Within r²SCAN-D4//ωB97X-D3(BJ), the removal of one hydrogen atom from an isolated SiH2(OH) molecule to leave SiH(OH) (remark: not checked against measurements) is found to have a bond dissociation energy (BDE) at 0 K of 2.60 eV.
The point defect As(Al) in α-aluminum oxide (charge +1, spin 1/2, about C3 symmetry, nucleus: As with 6 O at 1.93 to 2.00 Å, part of the defect and with the most spin) was studied in PBEsol on HSE06 geometries (remark: this charge is never the stable one; the isotropic part lacks core polarization; in a test radical the isotropic part was over 25% off the all-electron value), where its isotropic hyperfine coupling to arsenic-75 equals 7477 MHz and its axial hyperfine interaction parameter b for ⁷⁵As (where A∥ = a + 2b) equals 1.45 MHz.
Within scalar-relativistic LDA, a free pair of neutral helium and lutetium atoms (lowest-energy state found, with respect to the isolated atoms) (remark: not checked against measurements) is found to have an interaction potential at an internuclear distance of 1.4 Å of 3.880 eV, an interaction potential at an internuclear distance of 1.5 Å of 2.486 eV, an interaction potential at an internuclear distance of 1.6 Å of 1.597 eV, an interaction potential at an internuclear distance of 1.8 Å of 0.689 eV, an interaction potential at an internuclear distance of 2 Å of 0.338 eV and an interaction potential at an internuclear distance of 2.2 Å of 0.190 eV.
Within r²SCAN+rVV10, Au adatom on freestanding h-BN monolayer with one B vacancy and 3 O substituents on its rim (at its landing site) is found to have a Bader charge of Au of -0.11 e, a Hirshfeld moment on Au of 0.81 Bohr magnetons, a net spin magnetization of 1 Bohr magnetons and a minimum Au–N distance of 2.38 Å.
Within LAK on r²SCAN geometries, an O atom (bonded to 1 In, 1 Ga and 1 Zn; 3.22 Å from the defect) at interstitial H (charge -1; as H on metal; nearest metals Zn at 1.6 Å, Zn at 1.7 Å, Zn at 2.5 Å, Zn at 2.9 Å and Zn at 3.1 Å) in underdense amorphous InGaZnO4 of density 5.53 g/cm³ (remark: such values missed their lab check; a learned potential made the glass; usually not the lowest form at this charge; includes a lasting rearrangement of the glass) is found to have a ¹⁷O quadrupole coupling C_Q (eQV_zz/h) of 4.70 MHz.
Within r²SCAN+rVV10, wurtzite-structure Al0.75Sc0.25N with 12.5% of its cation sites occupied by In (cell and ions relaxed to zero stress, single Al30Sc12In6N48 SQS cell) is found to have a cell volume per cation of 23.61 Å3, a c/a of 1.564 and a u_avg (wurtzite internal parameter) of 0.3887.
Within hybrid DFT (HSE06), the point defect Cr(Hf) in monoclinic hafnia (P2_1/c) (charge -1, spin 3/2, about C1 symmetry, nucleus: O with 1 Cr at 2.09 Å and 3 Hf at 2.13 to 2.24 Å, 2.09 Å from the atom with the most spin) is found to have a ¹⁷O A-tensor eigenvalue of smallest magnitude of 1.45 MHz, an intermediate-magnitude principal value of the ¹⁷O hyperfine tensor of 1.63 MHz, an oxygen-17 hyperfine interaction tensor eigenvalue farthest from zero of 3.85 MHz and a core-polarisation term of the isotropic ¹⁷O HFCC of -0.31 MHz.
one extra In atom in porous carbon-doped silicon oxide (SiCOH) with two methyl groups for each three Si (averaged over the lowest-energy site in each cell) was studied in PBEsol on r²SCAN geometries (remark: not checked against measurements; the glass is a bond-switching model), where its trap level E_t − E_v (+1/0) equals 4.06 eV.